Calculations on Au diffusion by exchange with a vacancy in Hf (space group No. 194) (substitutional on the Hf site, paired with V_Hf) with r2SCAN yield a magnetic moment of Au (in the lowest state) of 0.01 μB, a relaxation volume (in the lowest state) of -15.7 Å³ and a shortest Au-Hf distance (in the lowest state) of 3.02 Å.

Calculations on Au substituting for Ta in Ta$_2$C (space group No. 164) with r2SCAN yield a magnetic moment of Au of 0 μB, a relaxation volume of 1.6 Å³, a shortest Au-C distance of 2.53 Å and a shortest Au-Ta distance of 2.79 Å.

With r2SCAN, we obtain for migration of the Au interstitial in ZrB$_2$ (space group No. 191) a magnetic moment of Au (in the lowest state) of 0 μB, a relaxation volume (in the lowest state) of 30.4 Å³, a shortest Au-B distance (in the lowest state) of 2.09 Å and a shortest Au-Zr distance (in the lowest state) of 2.68 Å.